Simulation summary

formula & space group & system & theory & remark & result & expt. \\
\hline
Na$_{2}$Ge$_{2}$Se$_{5}$ & Cmcm & - & r²SCAN+rVV10 & - & theoretical density 3.97 g/cm³; E$_{hull}$ (compound itself excluded from the hull) 14 meV/atom; cohesion energy 3.35 eV/atom & Na2Ge2Se5 (orthorhombic, first modification): density 4 g/cm³ (experimental density) \\
CsBa2Ta3O10 & P4/mmm & - & a calculation of effective masses (r²SCAN on HSE06's structure, without spin-orbit coupling) & or more & heaviest principal electron mass 50 mₑ; hole effective mass in the heaviest direction 50 mₑ & - \\
Li4Mg2ON2 & P3m1 & - & an independent-particle absorption spectrum (r²SCAN+rVV10, shifted to HSE06's gap) & - & Δn(589 nm) 0.045; optical constant n at 589 nm 2.10; calculated absorption onset relative to the band gap 0.19 eV & - \\
lithium cobalt germanide (LiCoGe) & P4/nmm & - & PBEsol & - & smallest principal value of the phonon-limited resistivity tensor at 300 K 15.37 uOhm cm; resistivity anisotropy ρ$_{max}$/ρ$_{min}$ 3.05; ρ$_{ph}$(77 K) from Ziman's resistivity formula 2.86 uOhm cm; relative temperature coefficient of the electron-phonon resistivity, d(ln ρ)/dT, at 300 K 0.37 % per K; Drude relaxation time at 300 K 25.2 fs; PBEsol plasma energy 3.13 eV & - \\
zinc aluminum telluride (Zn$_{2}$Al$_{2}$Te$_{5}$) & Imm2 & temperature: 300, grain: 50 & Boltzmann equation in PET-MAD (on a structure that the potential relaxed and DFT didn't) & - & direction-averaged lattice thermal conductivity at 300 K from the phonon BTE with a machine-learning interatomic potential 6.00 W/(m K); MLIP-BTE lattice thermal conductivity κ$_{L}$ in the best-conducting direction at 300 K 8.50 W/(m K); Boltzmann-transport lattice thermal conductivity κ$_{l}$ along the poorest-conducting direction at 300 K from a machine-learned force field 4.30 W/(m K); ratio of κ$_{L}$ along the most conductive direction to that along the least conductive at 300 K (Boltzmann transport, ML interatomic potential) 1.95; MLIP-BTE average κ$_{lat}$ at 300 K with no isotope scattering 6.20 W/(m K); average phonon linewidth-to-frequency ratio at 300 K from the Boltzmann transport equation with a machine-learned interatomic potential 0.9 % & - \\
potassium zinc oxide (K$_{2}$ZnO$_{2}$) & I4/mmm & temperature: 300 & Boltzmann equation in r²SCAN & - & Tr(κ$_{L}$)/3 (r2SCAN, T = 300 K) 3.57 W/(m K) & - \\
YAgAl$_{3}$ intermetallic & I$\bar{4}$m2 & - & r2SCAN & - & bulk resistivity at room temperature 13.7 uOhm cm & - \\
CaGaGe & P63/mmc & - & PBEsol & - & theoretical density 4.70 g/cm³; Fermi-level density of states 0.23 per eV per atom & - \\